According to DFT (r2SCAN), indium gallium zinc oxide (space group R3m) (-1% uniaxial strain along [0001]) has a mean ε$_{trans}$ of 0.324 %.
At the r²SCAN+D3(BJ) level, ZrHf$_4$S$_9$Te (space group P3m1) (-1.5% uniaxial strain along [11-20]) shows a mean ε$_{trans}$ of 0.263 %.